DFT results

scalar-relativistic r2SCAN predicts that the Cs–Tl pair (neutral atoms, isolated) (energetically lowest electronic state obtained) has an energy of the next electron configuration found above the lowest (0.4 Å apart) of 0.46 eV, an energy of the next electron configuration found above the lowest (0.6 Å apart) of 0.50 eV, an energy of the next electron configuration found above the lowest (0.7 Å apart) of 0.31 eV, an energy of the next electron configuration found above the lowest (0.8 Å apart) of 0.47 eV, an energy of the next electron configuration found above the lowest (0.9 Å apart) of 0.07 eV and an energy of the next electron configuration found above the lowest (1 Å apart) of 0.65 eV. HSE06 (relaxed in HSE06) predicts that interstitial H in loosely packed, low-density amorphous InGaZnO4 (5.53 g/cm³) (number of atoms: 168, sample index: 6) (remark: a learned potential made the glass; the activation energy is too high, to judge by measurements) has a long-range migration barrier from the deepest site (charge +1) of 1.35 eV. RPBE//rev-vdW-DF2 predicts that CH2* dissociation to CH* + H* at the (0001) surface of cobalt (remark: not checked against measurements) has a reaction energy (each species adsorbed separately) of -0.31 eV. LAK gives orthorhombic tungsten ditelluride (structure optimized with r2SCAN, axes chosen so that c > b > a) (remark: without dispersion, so weakly bound layers or chains may lie too far apart; its Fermi surface is small, so slight doping could change this greatly) a ballistic conductance per area (across the (111) plane) of 0.0351 ×10¹⁵ S/m². r2SCAN+rVV10 predicts that a surface O atom (bonded to Hf, and to Hf of the adsorbate; level with the adsorbate-free surface's top heavy atom) beside the adsorbed product of the step O-H* + Hf(NMe2)4 → O-Hf(NMe2)3* + HNMe2 on amorphous HfO2 surface with OH at an areal density of 6.7 nm⁻² (θ = 0.84 nm⁻²) (remark: one small patch, and a learned potential made the glass; the product may have lower forms) has a bond length O-Hf of 2.03 Å and a bond length O-Hf (to the adsorbate) of 1.88 Å. harmonic transition-state theory on r2SCAN+rVV10//rev-vdW-DF2 predicts that the elementary step Al(N(CH3)2)3I* → Al(N(CH3)2)3* + I* over the Al–Sc-terminated (111) surface of Al3Sc (remark: the same calculation in rev-vdW-DF2 missed its lab check on barriers) has a log10 of the forward rate constant in s⁻¹ (200 °C) of 10.6, a log10 of the forward rate constant in s⁻¹ (300 °C) of 11.3, a log10 of the forward rate constant in s⁻¹ (400 °C) of 11.8 and a log10 of the backward rate constant in s⁻¹ (300 °C, per site at unit coverages) of 5.4. r2SCAN+rVV10//rev-vdW-DF2 predicts that the reaction Rh(acac)(CO)2* + O* → Rh(CO)2* + CH3C(O)2CHC(CH3)O* on Rh(111) precovered with 7.6 O per nm² (1.57 nm² cell, acac: acetylacetonate) (remark: the same calculation in rev-vdW-DF2 missed its lab check on clean surfaces' barriers; the layer rearranges into a higher form than its reference, and a lower one may exist; the search may have missed a lower arrangement of the layer; the barrier may be too low, as DFT didn't follow the whole path; DFT didn't follow the whole path; the slab's lower magnetic state isn't used) has an activation barrier from the separately adsorbed reactants of 2.31 eV. detailed balance with unit sticking on rev-vdW-DF2 gives the HfI3 adsorbate on the Si termination of HfSi(210) (axis convention b < c < a) (remark: this method missed its lab check on binding energies) a log10 of the desorption rate constant in s⁻¹ (200 °C) of -28.6, a log10 of the desorption rate constant in s⁻¹ (300 °C) of -20.5 and a log10 of the desorption rate constant in s⁻¹ (400 °C) of -14.8.